| Formula | Symmetry | Case | experiment | Theory | Result |
|---|---|---|---|---|---|
| hexagonal SrHOI | P6₃mc, No. 186 | at a pressure of 1.5 GPa | - | DFT-PBEsol | ε(0) 7 |
| rhombohedral HfY₂MgO₆ | R3̄, No. 148 | - | - | DFT-PBEsol | hole effective mass (harmonic mean over directions) 1.339 m0; arithmetic mean of the Voigt and Reuss shear moduli 69.28 GPa; modulus of elasticity (Hill average) 172.2 GPa; elastic stiffness constant C11 316.2 GPa; elastic stiffness constant C12 122.2 GPa |
| tetragonal BaO | P4₂/mnm, No. 136 | - | - | DFT-r2SCAN | volume per atom 27 Å3/atom |
| orthorhombic Ta₂O₅ | Pmmn, No. 59 | - | Ta2O5 (phase not stated): electronic permittivity = 4.84 (from refractive index squared), refractive index = 2.28 (at 400 nm) | r2SCAN+D3(BJ) | average electronic part of the relative permittivity 4.724; directionally averaged long-wavelength refractive index 2.174 |